one-shot HSE06 on r2SCAN+rVV10 orbitals and geometries gives a free-standing (110) slab of tetragonal (P42/nmc) Hf0.5Zr0.5O2 with 6 cation layers (3.6 × 3.6 × 5.2 Å cell setting, Hf/Zr ordered in alternate layers, 2 O removed per 26 Å² of each surface and 2 F added per atom removed) (remark: not checked against measurements; it may have no barrier to the lower form; only metastable; the k-mesh can miss a band edge) an electron affinity (from the bulk band edge, mean of both faces) of 3.00 eV.
r2SCAN meta-GGA predicts that As3 Ba1 [No. 12] (r²SCAN geometry, cell setting with c < b < a) (remark: without dispersion, so weakly bound layers or chains may lie too far apart; its Fermi surface is small, so slight doping could change this greatly; it has a gap, or nearly one, in some functional, so may be no metal) has a product ρλ of resistivity and mean free path (constant mean free path, from the conductivity's mean over directions) of 410 ×10⁻¹⁶ Ω m².
HSE06 hybrid DFT predicts that a complex of one oxygen vacancy and 2 additional fluorine atoms near the boundary between an amorphous Al2O3 film and bixbyite-phase In2O3(001) (distance to interface 1: 7.3 Å, bixbyite In2O3 side) (remark: one site in one model; not checked against measurements) has a binding energy (positive if bound) relative to 2 free F atoms (charge 0 before and after) of 9.09 eV, a binding energy (positive if bound) relative to 2 free F atoms (Fermi level at the VBM of bixbyite In2O3) of 3.71 eV, a binding energy (positive if bound) relative to 2 free F atoms (Fermi level at mid-gap of bixbyite In2O3) of 6.31 eV and a binding energy (positive if bound) relative to 2 free F atoms (Fermi level at the CBM of bixbyite In2O3) of 8.91 eV.
RPBE ΔSCF on r2SCAN+rVV10 geometries gives a surface Ir atom (bonded to 9 Ir, and to Ir of the adsorbate; level with the adsorbate-free surface's top heavy atom; one of 2 alike) beside intact adsorbed (1,3-cyclohexadiene)(methylcyclopentadienyl)iridium on pristine Ir(111) (at a coverage of 0.98/nm²) (remark: its lab check passed, but had no case like this; partly dissociated, with a bond stretched by over 18%) a core-level Ir 4f7/2 binding energy (from the Fermi level, calibrated to one measured line) of 60.42 eV and a core-level Ir 4f7/2 binding-energy shift (relative to the substrate's own line) of -0.39 eV.
PBE0-D3(BJ) on r2SCAN+rVV10 geometries predicts that the reaction Si-O + H2 → Si-H + H-O of one molecule with one Si-O bond in hydrogen-free silicon oxycarbide glass with 9 atomic percent carbon (simulated as Si42C10O64) (scissile bond 1.68 Å, one site picked for low product energy, Si reaction center bound to 3 O and 1 C, departing O bound to 2 Si at 125° from the scissile bond) (remark: barely checked against measurements; the glass is a bond-switching model; probably about 0.2 eV too low, to judge by coupled cluster on molecules) has a transition-state energy (relative to the free gas and the empty glass) of 1.38 eV and an activation barrier (from the molecule's lowest state beside the bond) of 1.53 eV.
rev-vdW-DF2//r2SCAN+rVV10 gives the reaction O-H* + O-Hf(NEtMe)3* → (O)2Hf(NEtMe)2* + HNEtMe (later ligand exchange; following O-H* + Hf(NEtMe)4 → O-Hf(NEtMe)3* + HNEtMe; the grafted Hf is bonded to one O and two OH of the surface) on hydroxylated α-Al2O3(0001) with 15.3 bridging OH/nm² (1.37 nm² surface cell) (remark: r2SCAN+rVV10 missed its lab check on barriers) an activation barrier of -0.02 eV, a reverse barrier (from the adsorbed products) of 0.29 eV and an overall barrier (largest rise from any state to a later one, desorption included) of 0.92 eV.
HSE06 on r2SCAN+rVV10 geometries gives the 2H polytype of MoTe2 (P63/mmc) with niobium replacing 12.5% of the molybdenum (1.6×10²¹ dopant atoms per cm³) (periodically doped bulk layered solid, neutral dopants, cell held at the pristine r2SCAN+rVV10 size and shape, no spin-orbit interaction) (remark: not checked against measurements) a share of the conduction band edge on Nb of 3.8 % and a spin splitting of the conduction band edge (minority minus majority) of 0.024 eV.
LAK with a full core hole on r2SCAN geometries predicts that an O atom (of a hydroxyl; neighbours Ga at 2.02 Å (which has 5 O), Zn at 2.07 Å (5 O), In at 2.23 Å (5 O); H at 0.974 Å; 0.97 Å from the defect) at interstitial H (charge +1; as a hydroxyl; nearest metals Zn at 2.6 Å, Ga at 2.7 Å, In at 2.7 Å, Zn at 2.7 Å and Zn at 2.8 Å) in amorphous InGaZnO4 (cooled at 270 K/ps) (1 eV broadening, energy scale calibrated to ZnO's measured peak) (remark: not checked against measurements; a learned potential made the glass) has a peak cross-section of the O K-edge absorption (1st of 3 peaks) of 1.19 Mb, a peak cross-section of the O K-edge absorption (2nd of 3 peaks) of 1.06 Mb and a peak cross-section of the O K-edge absorption (3rd of 3 peaks) of 0.40 Mb.
ωB97M-V//ωB97X-D3(BJ) predicts that the gas-phase dissociative electron attachment e⁻ + ZnEt(vinyl) → ZnEt + C2H3⁻ (remark: not checked against measurements) has a thermochemical threshold energy at 0 K of 2.72 eV.
ωB97X-D3(BJ) predicts that gas-phase ligand exchange between MoO2F2 and Al(C2H5)3 to form MoO2(C2H5)F and Al(C2H5)2F has a reaction entropy at 298 K and 1 bar of 20.7 J/(mol K) and a zero-point contribution to the reaction enthalpy of 1.3 kJ/mol.
HSE06 + Boltzmann transport with a constant relaxation time gives Ca1 Rh1 Sn2 [No. 63] (r2SCAN-relaxed structure, a < c < b) (remark: the same calculation in r2SCAN missed its lab check on Hall coefficients for a constant mean free path; a component's sign depends on the scattering that is assumed) an ordinary weak-field Hall coefficient at 295 K (negative if electron-like) (field along a) of 2.87 ×10⁻¹⁰ m³/C, an ordinary weak-field Hall coefficient at 295 K (negative if electron-like) (field along b) of 5.35 ×10⁻¹⁰ m³/C, an ordinary weak-field Hall coefficient at 295 K (negative if electron-like) (field along c) of 3.69 ×10⁻¹⁰ m³/C and an ordinary weak-field Hall coefficient at 295 K (negative if electron-like) (averaged over directions) of 3.97 ×10⁻¹⁰ m³/C.
ωB97X-D3(BJ) predicts that gaseous SiH(NH2)⁻ (doublet, anion of: amidohydridosilicon) (remark: more diffuse functions might bind the anion more; the ion is at best metastable) has a zero-point energy of 0.852 eV, a lowest harmonic wavenumber of 327 cm-1 and a highest harmonic wavenumber of 3644 cm-1.
PBEsol on HSE06 geometries predicts that a gallium–nitrogen divacancy in wurtzite gallium(III) nitride [No. 186] (charge +2, spin 1, about Cs symmetry, nucleus: Ga with 4 N at 1.92 to 1.95 Å, 1.92 Å from the atom with the most spin, mean of 2 alike) has a quadrupole coupling eQVzz/h of ⁶⁹Ga of -11.3 MHz and a net spin on the atom (in its Voronoi cell) of -0.001 electrons.
PW6B95-D3(BJ)//ωB97X-D3(BJ) predicts that the reactant adduct of the vapor-phase abstraction step RhH(CO)4 + H → Rh(CO)4 + H2 (multiplicity = 2) (remark: not checked against measurements) has an enthalpy at 298 K relative to the separated reactants of 0.2 kJ/mol.
PBE0-D3(BJ) gives the gas-phase reaction Sc(NEtMe)3 + NH3 → Sc(NH2)(NEtMe)2 + HNEtMe (remark: not checked against measurements) a reaction enthalpy at 298 K of 2.2 kJ/mol and a reaction entropy at 298 K and 1 bar of 43 J/(mol K).
ωB97M-V//ωB97X-D3(BJ) predicts that the gas-phase dissociative ionization e⁻ + RhH(chd) → RhH + chd⁺ + 2 e⁻ (chd: 1,3-cyclohexadiene) (remark: not checked against measurements) has a thermochemical threshold energy at 0 K of 9.89 eV.
r2SCAN on r2SCAN+rVV10 geometries gives an F atom (bonded to C, and to Ru of the surface) of intact adsorbed CF3 on clean (110) surface of RuAl (at a coverage of 1.00/nm²) (remark: at best metastable, as a reacted form is lower) a Bader charge of F (ground state) of -0.65 e, a Bader charge of F (with the core hole, counting its charge) of 0.00 e and an adsorbate's gain of Bader electrons with the core hole (which overstates the charge transfer) of 0.46.
r2SCAN with HSE06 band edges gives antimony on the aluminum site in α-aluminium fluoride (under the most favourable growth conditions for the dopant, Δμ_Sb = 0 eV and Δμ_Al = -5.56 eV relative to the elemental phases) (remark: not checked against measurements) a formation energy with Fermi level at valence band top (charge +1) of -1.96 eV, a formation energy with Fermi level at valence band top (charge 0) of 2.21 eV, a formation energy with Fermi level at valence band top (charge -1) of 11.41 eV, a formation energy with Fermi level at valence band top (charge -2) of 20.57 eV and a formation energy with Fermi level in mid gap of 2.21 eV.
LAK on r2SCAN geometries predicts that an In atom (neighbours O at 2.13, 2.13, 2.20, 2.21, 2.21 and 2.38 Å; nearest metal Zn at 2.94 Å; 4.74 Å from the defect) at an O vacancy (charge +1; the missing O was bonded to 1 Ga and 2 Zn; nearest metals Ga at 1.8 Å, Zn at 2.0 Å, Zn at 2.4 Å, Zn at 3.5 Å and Zn at 3.7 Å) in amorphous In-Ga-Zn oxide (In:Ga:Zn = 1:1:2) (remark: a learned potential made the glass; this form is never the stable one in HSE06) has a net s spin on the atom (in its PAW sphere) of 0.003 electrons, a net p spin on the atom (in its PAW sphere) of 0.003 electrons and a net d spin on the atom (in its PAW sphere) of 0.001 electrons.
r2SCAN ΔSCF on r2SCAN+rVV10 geometries predicts that an F atom (bonded to Si of the surface; one of 3 alike) of reacted ClF3 (split into Cl (on Si) and 3 × F (on Si)) on Si(100)-(2×1) with the dangling bond of every dimer atom saturated by one Cl (at a coverage of 0.85/nm²) (remark: not checked against measurements; other products may be lower) has a core-level F 1s binding-energy shift (relative to F bonded to Cl in gaseous ClF3, the mean over its unlike such atoms) of -1.38 eV, an initial-state part of the F 1s shift (relative to F bonded to Cl in gaseous ClF3, the mean over its unlike such atoms) of -0.38 eV and a final-state (screening) part of the F 1s shift (relative to F bonded to Cl in gaseous ClF3, the mean over its unlike such atoms) of -1.00 eV.
r2SCAN-D4//ωB97X-D3(BJ) predicts that the gas-phase dissociation GeHMe2Cl → GeMe2Cl + H (remark: not checked against measurements) has a bond dissociation energy at 0 K of 3.39 eV.
CCSD(T)//ωB97X-D3(BJ) gives the gas-phase dissociative ionization e⁻ + GaH2(SMe) → GaH(SMe)⁺ + H + 2 e⁻ (remark: not checked against measurements) a thermochemical threshold energy at 0 K of 10.27 eV.
LAK on r2SCAN geometries gives Mg-doped GaN (P63mc, 2.08% of Ga sites substituted, 9.2×10²⁰ cm⁻³) (non-SOC calculation, ordered array of neutral impurities, host at its undoped r2SCAN lattice constants) (remark: the same calculation in HSE06 missed its lab check) a rise of the absorption edge of 0.243 eV, an optical effective mass of the holes of 1.58 m_e and a unscreened plasma energy of 0.895 eV.
transition-state theory on rev-vdW-DF2//r2SCAN+rVV10 gives MoOF4 adsorbed on a full inhibitor layer of aniline (bound by aniline → C6H6N* + ½ H2; 2.0 per nm²), less one molecule per cell, on bare W(110) surface (1.48 nm² supercell, gas pressure 10 Pa) (remark: not checked against measurements; with estimated vibrations) a log10 of the equilibrium fractional coverage by the intact molecule, ignoring reactions (400 °C) of 0.0.
DFT (PBEsol) gives wurtzite GaN alloyed with Lu at 33.3% of the cation sites ((0001) layer biaxially strained by +1%, one quasi-random Ga32Lu16N48 structure, one polar domain) (remark: the same calculation in r2SCAN+rVV10 missed its lab check) a piezoelectric constant d33,f of a clamped film (along its normal) of 10.29 pm/V.
RPBE on r2SCAN+rVV10 geometries gives a single Cs adatom on freestanding graphene with a trivacancy (V3) (remark: the same calculation in r2SCAN+rVV10 missed its lab check) a binding energy (at its deepest site, against the free atom, positive if bound) of 2.25 eV, an energy relative to the free atom (at the transition state for passing through) of 4.06 eV, an energy relative to an adatom on the pristine sheet (at its deepest site) of -1.15 eV and an energy relative to an adatom on the pristine sheet (at the transition state for passing through) of 5.15 eV.
r2SCAN+rVV10 gives the reaction SiH2Cl2(g) + H* → SiH2Cl* + HCl(g) (exchange with a surface group; the two bonds swap partners) at a surface Ge atom on Ge(111) surface with H termination (1.25 nm² surface cell) a Si-Ge distance at the transition state (a bond that the reaction forms) of 2.70 Å, a Cl-H distance at the transition state (a bond that the reaction forms) of 1.84 Å, a Si-Cl distance at the transition state (a bond that the reaction breaks) of 2.72 Å, a Ge-H distance at the transition state (a bond that the reaction breaks) of 1.82 Å and a lower bound on the transition state's imaginary frequency of 537 cm-1.
rev-vdW-DF2//r2SCAN+rVV10 predicts that the reaction Ru(tmm)(CO)3 → Ru(tmm)(CO)2* + CO (Ru(tmm)(CO)3 = tricarbonyl(trimethylenemethane)ruthenium) at a full inhibitor layer of butylamine (bound by BuNH2 → C4H11N*; 1.7 per nm²) on amorphous Si3N4 with 4.3 NH2 and 4.3 NH per nm² (1.16 nm² cell) (remark: not checked against measurements; its edge-sharing tetrahedra may be unusually reactive; one patch of a glass that a learned potential made; the reference layer relaxed to a lower form; the slab has a lower form) has a reaction energy (from the separated reactants to the adsorbed products) of 0.48 eV and a reaction energy (from the separated reactants to the separated products) of 0.55 eV.
DFT (PBEsol) gives the fcc Rh(111) / Rh2Si-terminated MnP-type RhSi(101) junction (listed from the bottom up, matched at 12:3 surface cells, strained by up to 2.4%, close-packed rows parallel) (remark: the same calculation in r2SCAN missed its lab check; an idealized interface) a work of adhesion (between the lower Rh and the upper RhSi) of 4.01 J/m².
ωB97M-V//ωB97X-D3(BJ) gives the gas-phase dissociation CrO2(NH2)2⁺ → CrO(NH2)2⁺ + O (remark: not checked against measurements; unsure, as CCSD(T) disagrees; the double hybrid and the other functionals disagree; spin-contaminated) a dissociation energy at 0 K of 3.25 eV.
ωB97M-V//ωB97X-D3(BJ) predicts that the gas-phase dissociation Zn(nPr)⁺ → Zn + nPr⁺ (rearranged) (remark: not checked against measurements) has a dissociation energy at 0 K of 0.69 eV.
LAK predicts that Ca2 Mg1 Pd2 [No. 71] (remark: not checked against measurements) has a product ρλ of resistivity and mean free path (constant mean free path, along a) of 12.3 ×10⁻¹⁶ Ω m², a product ρλ of resistivity and mean free path (constant mean free path, along b) of 14.2 ×10⁻¹⁶ Ω m², a product ρλ of resistivity and mean free path (constant mean free path, along c) of 16.8 ×10⁻¹⁶ Ω m² and a product ρλ of resistivity and mean free path (constant mean free path, averaged over directions) of 14.2 ×10⁻¹⁶ Ω m².